First-principles data

rhombohedral Ag3Sc3ZrS8 (R-3m, rhombohedral)
functional: r2SCAN
clamped-ion dielectric permittivity ε(∞): 7.71
ionic part of the relative permittivity: 20.5
refraction index: 2.78
birefringence: 0.236
sub-bandgap reflectance: 0.221
electronic polarizability: 51.0 Å³ per formula unit

weberite-type Ag2MgInF7
functional: HSE06
clamped-ion dielectric permittivity ε(∞): 2.34
refraction index: 1.53
birefringence: 0.022
sub-bandgap reflectance: 0.044
electronic polarizability: 11.4 Å³ per formula unit

tetragonal BeCdSi2As4 (I-4, tetragonal)
functional: HSE06
clamped-ion dielectric permittivity ε(∞): 10.1
refraction index: 3.18
birefringence: 0.043
sub-bandgap reflectance: 0.272
electronic polarizability: 30.7 Å³ per formula unit

BaAu2SiSe4 (I222)
functional: r2SCAN and r2SCAN+rVV10
clamped-ion dielectric permittivity ε(∞): 6.83
ionic part of the relative permittivity: 5.74
refraction index: 2.61
birefringence: 0.296
sub-bandgap reflectance: 0.199
electronic polarizability: 34.0 Å³ per formula unit

hexagonal Y4MnOS6 (P63mc, hexagonal)
functional: r2SCAN and HSE06
clamped-ion dielectric permittivity ε(∞): 6.46
ionic part of the relative permittivity: 14.3
refraction index: 2.54
birefringence: 0.036
sub-bandgap reflectance: 0.190
electronic polarizability: 36.1 Å³ per formula unit

tetragonal Ba2Fe2As4O11 (I4/mcm, tetragonal)
functional: r2SCAN+U and HSE06
clamped-ion dielectric permittivity ε(∞): 3.65
ionic part of the relative permittivity: 5.70
refraction index: 1.91
birefringence: 0.070
sub-bandgap reflectance: 0.098
electronic polarizability: 34.3 Å³ per formula unit

monoclinic BaTi2(P2O7)2 (C2/c, monoclinic)
functional: r2SCAN+U and HSE06
clamped-ion dielectric permittivity ε(∞): 2.86
ionic part of the relative permittivity: 7.02
refraction index: 1.69
birefringence: 0.043
sub-bandgap reflectance: 0.066
electronic polarizability: 24.9 Å³ per formula unit

trigonal Ca2SnS3 (P-3m1, trigonal)
functional: HSE06
clamped-ion dielectric permittivity ε(∞): 6.23
refraction index: 2.50
birefringence: 0.120
sub-bandgap reflectance: 0.183
electronic polarizability: 21.7 Å³ per formula unit

CaSn(H2PO2)6 (R-3)
functional: HSE06
clamped-ion dielectric permittivity ε(∞): 2.50
refraction index: 1.58
birefringence: 0.032
sub-bandgap reflectance: 0.051
electronic polarizability: 30.3 Å³ per formula unit

monoclinic NaYNiWO6 (P21, monoclinic)
functional: r2SCAN+U and HSE06
clamped-ion dielectric permittivity ε(∞): 4.28
ionic part of the relative permittivity: 11.4
refraction index: 2.07
birefringence: 0.059
sub-bandgap reflectance: 0.121
electronic polarizability: 14.1 Å³ per formula unit

triclinic Ca4RuN4 (P-1, triclinic)
functional: HSE06
clamped-ion dielectric permittivity ε(∞): 7.89
refraction index: 2.81
birefringence: 0.277
sub-bandgap reflectance: 0.226
electronic polarizability: 22.7 Å³ per formula unit

orthorhombic Sr2YCu2MnO7 (Ima2, orthorhombic)
functional: r2SCAN+U and PBEsol+U
clamped-ion dielectric permittivity ε(∞): 6.41
ionic part of the relative permittivity: 11.4
refraction index: 2.53
birefringence: 0.444
sub-bandgap reflectance: 0.188
electronic polarizability: 25.8 Å³ per formula unit

rhombohedral CoZrF6 (R-3, rhombohedral)
functional: r2SCAN+U and HSE06
clamped-ion dielectric permittivity ε(∞): 2.15
ionic part of the relative permittivity: 3.98
refraction index: 1.47
birefringence: 0.005
sub-bandgap reflectance: 0.036
electronic polarizability: 8.01 Å³ per formula unit

orthorhombic Mg2ScO2(BO3) (Pbam, orthorhombic)
functional: HSE06
clamped-ion dielectric permittivity ε(∞): 3.12
refraction index: 1.77
birefringence: 0.029
sub-bandgap reflectance: 0.077
electronic polarizability: 8.89 Å³ per formula unit

cubic TiSiO4 (F-43m, cubic)
functional: r2SCAN
remark: has imaginary modes
clamped-ion dielectric permittivity ε(∞): 2.46
ionic part of the relative permittivity: 2.24
refraction index: 1.57
birefringence: 0.000
sub-bandgap reflectance: 0.049
electronic polarizability: 9.60 Å³ per formula unit

trigonal HfP2O6F2 (P-3m1, trigonal)
functional: r2SCAN and r2SCAN+rVV10
clamped-ion dielectric permittivity ε(∞): 2.64
ionic part of the relative permittivity: 4.06
refraction index: 1.62
birefringence: 0.126
sub-bandgap reflectance: 0.057
electronic polarizability: 12.3 Å³ per formula unit